Relaxed structures from a DFT study of the reaction MoF6 → MoF5* + F* (dissociative adsorption) on bare Pt(111)

They can include metastable forms and reference structures, such as a clean host or a free molecule. Learned potentials proposed many of the starting structures, and made any amorphous part.

A slab (F6MoPt64), relaxed in r2SCAN+rVV10 with the first 32 atoms held:
71
Lattice="11.1024 0 0 -5.5512 9.615 0 0 0 25" pbc="T T F"
Pt 0 1.603 6
Pt 2.776 1.603 6
Pt 5.551 1.603 6
Pt 8.327 1.603 6
Pt -1.388 4.006 6
Pt 1.388 4.006 6
Pt 4.163 4.006 6
Pt 6.939 4.006 6
Pt -2.776 6.41 6
Pt 0 6.41 6
Pt 2.776 6.41 6
Pt 5.551 6.41 6
Pt -4.163 8.814 6
Pt -1.388 8.814 6
Pt 1.388 8.814 6
Pt 4.163 8.814 6
Pt 1.388 0.801 8.266
Pt 4.163 0.801 8.266
Pt 6.939 0.801 8.266
Pt 9.715 0.801 8.266
Pt 0 3.205 8.266
Pt 2.776 3.205 8.266
Pt 5.551 3.205 8.266
Pt 8.327 3.205 8.266
Pt -1.388 5.609 8.266
Pt 1.388 5.609 8.266
Pt 4.163 5.609 8.266
Pt 6.939 5.609 8.266
Pt -2.776 8.012 8.266
Pt 0 8.012 8.266
Pt 2.776 8.012 8.266
Pt 5.551 8.012 8.266
Pt 2.777 0.001 10.508
Pt 5.552 -0.001 10.506
Pt 11.101 0 10.507
Pt 1.387 2.403 10.509
Pt 4.162 2.402 10.508
Pt 6.938 2.403 10.509
Pt 9.715 2.4 10.507
Pt 0.001 4.807 10.508
Pt 2.774 4.808 10.507
Pt 5.551 4.806 10.513
Pt 8.326 4.805 10.512
Pt -4.164 7.21 10.513
Pt -1.389 7.211 10.509
Pt 1.387 7.213 10.506
Pt 4.164 7.21 10.509
Pt 2.774 9.613 10.506
Pt 0 1.6 12.794
Pt 2.773 1.602 12.794
Pt 5.546 1.595 12.788
Pt 8.327 1.594 12.788
Pt -1.377 3.997 12.785
Pt 1.387 4.002 12.792
Pt 4.151 3.998 12.786
Pt 6.938 3.992 12.787
Pt -2.765 6.415 12.784
Pt 0.006 6.408 12.787
Pt 2.767 6.41 12.786
Pt 5.54 6.416 12.785
Pt -4.165 8.827 12.786
Pt -1.386 8.819 12.789
Pt 1.386 8.812 12.791
Pt 4.158 8.819 12.787
F 6.917 4.109 15.431
F -2.834 6.331 15.401
F 5.66 6.383 15.407
Mo 6.952 5.624 16.521
F -4.115 7.162 17.52
F 5.631 4.913 17.575
F 8.25 4.859 17.566

A slab (F6MoPt64), relaxed in r2SCAN+rVV10 with the first 32 atoms held:
71
Lattice="11.1024 0 0 -5.5512 9.615 0 0 0 25" pbc="T T F"
Pt 0 1.603 6
Pt 2.776 1.603 6
Pt 5.551 1.603 6
Pt 8.327 1.603 6
Pt -1.388 4.006 6
Pt 1.388 4.006 6
Pt 4.163 4.006 6
Pt 6.939 4.006 6
Pt -2.776 6.41 6
Pt 0 6.41 6
Pt 2.776 6.41 6
Pt 5.551 6.41 6
Pt -4.163 8.814 6
Pt -1.388 8.814 6
Pt 1.388 8.814 6
Pt 4.163 8.814 6
Pt 1.388 0.801 8.266
Pt 4.163 0.801 8.266
Pt 6.939 0.801 8.266
Pt 9.715 0.801 8.266
Pt 0 3.205 8.266
Pt 2.776 3.205 8.266
Pt 5.551 3.205 8.266
Pt 8.327 3.205 8.266
Pt -1.388 5.609 8.266
Pt 1.388 5.609 8.266
Pt 4.163 5.609 8.266
Pt 6.939 5.609 8.266
Pt -2.776 8.012 8.266
Pt 0 8.012 8.266
Pt 2.776 8.012 8.266
Pt 5.551 8.012 8.266
Pt 0 0 10.509
Pt -1.387 2.404 10.509
Pt 1.387 2.403 10.509
Pt 4.163 2.405 10.511
Pt 6.939 2.404 10.51
Pt -2.776 4.807 10.511
Pt 0 4.81 10.506
Pt 2.776 4.807 10.511
Pt 5.551 4.807 10.513
Pt -4.164 7.211 10.511
Pt -1.386 7.212 10.506
Pt 1.386 7.212 10.506
Pt 4.164 7.211 10.51
Pt -2.774 9.614 10.506
Pt 0 9.613 10.506
Pt 2.774 9.614 10.506
Pt 0 1.602 12.794
Pt 2.769 1.595 12.789
Pt 5.552 1.591 12.785
Pt 8.333 1.596 12.789
Pt -1.378 4.005 12.789
Pt 1.379 4.004 12.789
Pt 4.15 3.997 12.785
Pt 6.954 3.998 12.786
Pt -2.765 6.416 12.786
Pt 0 6.411 12.791
Pt 2.765 6.416 12.784
Pt 5.552 6.426 12.785
Pt -4.16 8.822 12.789
Pt -1.387 8.813 12.791
Pt 1.387 8.814 12.791
Pt 4.16 8.821 12.789
F 4.242 4.049 15.385
F 6.845 4.05 15.403
F 5.542 6.304 15.402
Mo 5.537 4.798 16.507
F 5.529 3.279 17.534
F 4.216 5.55 17.532
F 6.841 5.553 17.551

A slab (F6MoPt64), relaxed in r2SCAN+rVV10 with the first 32 atoms held:
71
Lattice="11.1024 0 0 -5.5512 9.615 0 0 0 25" pbc="T T F"
Pt 0 1.603 6
Pt 2.776 1.603 6
Pt 5.551 1.603 6
Pt 8.327 1.603 6
Pt -1.388 4.006 6
Pt 1.388 4.006 6
Pt 4.163 4.006 6
Pt 6.939 4.006 6
Pt -2.776 6.41 6
Pt 0 6.41 6
Pt 2.776 6.41 6
Pt 5.551 6.41 6
Pt -4.163 8.814 6
Pt -1.388 8.814 6
Pt 1.388 8.814 6
Pt 4.163 8.814 6
Pt 1.388 0.801 8.266
Pt 4.163 0.801 8.266
Pt 6.939 0.801 8.266
Pt 9.715 0.801 8.266
Pt 0 3.205 8.266
Pt 2.776 3.205 8.266
Pt 5.551 3.205 8.266
Pt 8.327 3.205 8.266
Pt -1.388 5.609 8.266
Pt 1.388 5.609 8.266
Pt 4.163 5.609 8.266
Pt 6.939 5.609 8.266
Pt -2.776 8.012 8.266
Pt 0 8.012 8.266
Pt 2.776 8.012 8.266
Pt 5.551 8.012 8.266
Pt 2.779 0.006 10.501
Pt 5.549 0.005 10.5
Pt -1.386 2.418 10.536
Pt 1.391 2.405 10.509
Pt 4.165 2.43 10.541
Pt 6.939 2.404 10.505
Pt -2.774 4.802 10.53
Pt 0 4.804 10.528
Pt 2.798 4.799 10.534
Pt 5.532 4.799 10.536
Pt -1.389 7.212 10.5
Pt 1.394 7.205 10.495
Pt 4.165 7.211 10.505
Pt 6.933 7.204 10.497
Pt -5.551 9.613 10.499
Pt 2.776 9.612 10.498
Pt 0.011 1.576 12.777
Pt 2.778 1.584 12.787
Pt 5.553 1.583 12.782
Pt 8.318 1.575 12.775
Pt -1.388 4 12.844
Pt 1.403 4.011 12.777
Pt 6.928 4.008 12.778
Pt -2.785 6.434 12.774
Pt 0.011 6.435 12.772
Pt 2.771 6.426 12.782
Pt 5.555 6.425 12.788
Pt -4.161 8.813 12.789
Pt -1.386 8.813 12.787
Pt 1.387 8.813 12.788
Pt 4.164 8.812 12.788
Pt 4.163 4.005 13.021
F -1.393 4.048 14.786
F 3.894 2.174 15.546
F 6.016 3.717 15.513
Mo 4.181 4.007 15.471
F 2.346 4.298 15.516
F 4.492 5.836 15.547
F 4.168 4.01 17.333

A slab (F6MoPt64), relaxed in r2SCAN+rVV10 with the first 32 atoms held:
71
Lattice="11.1024 0 0 -5.5512 9.615 0 0 0 25" pbc="T T F"
Pt 0 1.603 6
Pt 2.776 1.603 6
Pt 5.551 1.603 6
Pt 8.327 1.603 6
Pt -1.388 4.006 6
Pt 1.388 4.006 6
Pt 4.163 4.006 6
Pt 6.939 4.006 6
Pt -2.776 6.41 6
Pt 0 6.41 6
Pt 2.776 6.41 6
Pt 5.551 6.41 6
Pt -4.163 8.814 6
Pt -1.388 8.814 6
Pt 1.388 8.814 6
Pt 4.163 8.814 6
Pt 1.388 0.801 8.266
Pt 4.163 0.801 8.266
Pt 6.939 0.801 8.266
Pt 9.715 0.801 8.266
Pt 0 3.205 8.266
Pt 2.776 3.205 8.266
Pt 5.551 3.205 8.266
Pt 8.327 3.205 8.266
Pt -1.388 5.609 8.266
Pt 1.388 5.609 8.266
Pt 4.163 5.609 8.266
Pt 6.939 5.609 8.266
Pt -2.776 8.012 8.266
Pt 0 8.012 8.266
Pt 2.776 8.012 8.266
Pt 5.551 8.012 8.266
Pt 2.773 0 10.503
Pt 5.549 0.003 10.525
Pt -1.392 2.414 10.497
Pt 1.383 2.407 10.5
Pt 4.175 2.396 10.532
Pt 6.935 2.403 10.525
Pt -2.774 4.832 10.536
Pt -0.003 4.809 10.512
Pt 2.77 4.808 10.5
Pt 5.549 4.809 10.503
Pt -4.144 7.199 10.541
Pt -1.408 7.197 10.534
Pt 1.377 7.208 10.497
Pt 4.168 7.21 10.503
Pt -5.548 9.61 10.504
Pt 2.778 9.613 10.5
Pt -0.003 1.602 12.79
Pt 2.746 1.609 12.772
Pt 5.545 1.604 12.84
Pt 8.352 1.597 12.772
Pt -1.382 3.995 12.792
Pt 1.382 4.008 12.793
Pt 4.142 4.026 12.773
Pt 6.946 4.01 12.766
Pt 0.009 6.408 12.792
Pt 2.773 6.41 12.791
Pt 5.535 6.414 12.786
Pt -4.176 8.823 12.787
Pt -1.389 8.803 12.766
Pt 1.403 8.792 12.773
Pt 4.163 8.812 12.79
Pt -2.779 6.41 13.024
F 5.58 1.583 14.784
F 6.477 5.971 15.532
Mo -2.824 6.42 15.474
F -1.022 6.871 15.538
F -3.304 8.216 15.514
F -2.377 4.622 15.559
F -2.81 6.457 17.335

A slab (F6MoPt64), relaxed in r2SCAN+rVV10 with the first 32 atoms held:
71
Lattice="11.1024 0 0 -5.5512 9.615 0 0 0 25" pbc="T T F"
Pt 0 1.603 6
Pt 2.776 1.603 6
Pt 5.551 1.603 6
Pt 8.327 1.603 6
Pt -1.388 4.006 6
Pt 1.388 4.006 6
Pt 4.163 4.006 6
Pt 6.939 4.006 6
Pt -2.776 6.41 6
Pt 0 6.41 6
Pt 2.776 6.41 6
Pt 5.551 6.41 6
Pt -4.163 8.814 6
Pt -1.388 8.814 6
Pt 1.388 8.814 6
Pt 4.163 8.814 6
Pt 1.388 0.801 8.266
Pt 4.163 0.801 8.266
Pt 6.939 0.801 8.266
Pt 9.715 0.801 8.266
Pt 0 3.205 8.266
Pt 2.776 3.205 8.266
Pt 5.551 3.205 8.266
Pt 8.327 3.205 8.266
Pt -1.388 5.609 8.266
Pt 1.388 5.609 8.266
Pt 4.163 5.609 8.266
Pt 6.939 5.609 8.266
Pt -2.776 8.012 8.266
Pt 0 8.012 8.266
Pt 2.776 8.012 8.266
Pt 5.551 8.012 8.266
Pt -0.005 0.021 10.504
Pt 2.781 0.022 10.504
Pt 5.558 0.025 10.502
Pt 8.322 0.027 10.503
Pt -1.387 2.419 10.502
Pt 1.388 2.424 10.507
Pt 4.163 2.418 10.501
Pt 6.939 2.449 10.541
Pt 0 4.833 10.503
Pt 2.777 4.833 10.503
Pt 5.563 4.812 10.523
Pt 8.317 4.813 10.526
Pt -4.163 7.225 10.533
Pt -1.414 7.221 10.534
Pt 1.388 7.244 10.491
Pt 4.191 7.22 10.536
Pt 0.004 1.653 12.796
Pt 2.773 1.654 12.796
Pt 5.551 1.654 12.79
Pt 8.329 1.656 12.791
Pt -1.354 4.037 12.77
Pt 1.389 4.047 12.794
Pt 4.133 4.038 12.769
Pt -2.694 6.482 12.79
Pt 0.044 6.467 12.787
Pt 2.734 6.468 12.789
Pt 5.471 6.478 12.796
Pt -4.164 8.889 12.767
Pt -1.368 8.896 12.794
Pt 1.389 8.88 12.8
Pt 4.146 8.894 12.794
Pt 6.94 4.087 12.924
F -2.96 6.031 14.844
F 5.732 6.01 14.853
F 6.964 2.55 15.374
Mo 6.954 4.433 15.443
F 5.263 3.975 16.012
F 8.666 3.996 15.971
F 6.959 5.528 16.928

A slab (F6MoPt64), relaxed in r2SCAN+rVV10 with the first 32 atoms held:
71
Lattice="11.1024 0 0 -5.5512 9.615 0 0 0 25" pbc="T T F"
Pt 0 1.602 6
Pt 2.776 1.602 6
Pt 5.551 1.602 6
Pt 8.327 1.602 6
Pt -1.388 4.006 6
Pt 1.388 4.006 6
Pt 4.163 4.006 6
Pt 6.939 4.006 6
Pt -2.776 6.41 6
Pt 0 6.41 6
Pt 2.776 6.41 6
Pt 5.551 6.41 6
Pt -4.163 8.814 6
Pt -1.388 8.814 6
Pt 1.388 8.814 6
Pt 4.163 8.814 6
Pt 1.388 0.801 8.266
Pt 4.163 0.801 8.266
Pt 6.939 0.801 8.266
Pt 9.715 0.801 8.266
Pt 0 3.205 8.266
Pt 2.776 3.205 8.266
Pt 5.551 3.205 8.266
Pt 8.327 3.205 8.266
Pt -1.388 5.609 8.266
Pt 1.388 5.609 8.266
Pt 4.163 5.609 8.266
Pt 6.939 5.609 8.266
Pt -2.776 8.012 8.266
Pt 0 8.012 8.266
Pt 2.776 8.012 8.266
Pt 5.551 8.012 8.266
Pt 0.001 -0.001 10.501
Pt 2.78 0.01 10.502
Pt 5.551 0.005 10.494
Pt -1.387 2.403 10.499
Pt 1.391 2.404 10.51
Pt 4.167 2.428 10.542
Pt 6.944 2.401 10.496
Pt -2.779 4.818 10.529
Pt 0.012 4.807 10.5
Pt 2.8 4.797 10.541
Pt 5.533 4.797 10.539
Pt -4.157 7.201 10.532
Pt -1.397 7.207 10.53
Pt 1.393 7.208 10.494
Pt 4.167 7.214 10.501
Pt 2.776 9.613 10.505
Pt 0.005 1.604 12.793
Pt 2.778 1.599 12.793
Pt 5.563 1.588 12.783
Pt 8.336 1.596 12.787
Pt -1.369 3.984 12.773
Pt 1.386 4.009 12.787
Pt 6.95 3.983 12.77
Pt -2.769 6.414 12.846
Pt 0.026 6.414 12.772
Pt 2.769 6.424 12.783
Pt 5.535 6.425 12.779
Pt -4.173 8.839 12.776
Pt -1.371 8.834 12.774
Pt 1.394 8.817 12.786
Pt 4.163 8.822 12.79
Pt 4.168 4.006 13.023
F -2.786 6.403 14.788
F 5.963 3.322 15.533
Mo 4.253 4.038 15.47
F 4.986 5.748 15.469
F 3.543 2.324 15.567
F 2.54 4.755 15.551
F 4.255 4.097 17.331
